Calculated properties

Within HSE12, Rh$_2$SiAs in Pmc2$_1$, #26 is found to have a theoretical bandgap of 0.00 eV.
Within r2SCAN, NbW$_2$Al$_6$ in C222, #21 is found to have a volume of 15.7 Å³/atom.